Calculated properties

DFT (r2SCAN) predicts that N interstitial migration in aluminum (Fm-3m, No. 225) (path: the lowest for long-range travel) (remark: the same calculation in PBEsol missed its lab check) has a ΔP<sub>min</sub>, lowest principal value of the transition-state elastic dipole tensor less the orientational average of the ground-state one (P > 0 for expansion) of -4.3 eV, an intermediate principal component of the activation elastic dipole, saddle point minus orientation-averaged ground state (positive if it expands the crystal) of 0.9 eV and a maximum eigenvalue of the elastic dipole difference P<sub>saddle</sub> − ⟨P<sub>gs</sub>⟩, with ⟨ ⟩ the average over orientations (positive = expansive) of 1.5 eV.

hybrid DFT (HSE06) predicts that diffusion of the Te<sub>Si</sub>-Vac<sub>Si</sub> complex in 4H-silicon carbide (path: the lowest for long-range travel within one plane, charge -2) (remark: not checked against measurements) has a ΔP<sub>min</sub>, lowest principal value of the transition-state elastic dipole tensor less the orientational average of the ground-state one (P > 0 for expansion) of -2.6 eV, an intermediate principal component of the activation elastic dipole, saddle point minus orientation-averaged ground state (positive if it expands the crystal) of 4.9 eV and a maximum eigenvalue of the elastic dipole difference P<sub>saddle</sub> − ⟨P<sub>gs</sub>⟩, with ⟨ ⟩ the average over orientations (positive = expansive) of 22.0 eV.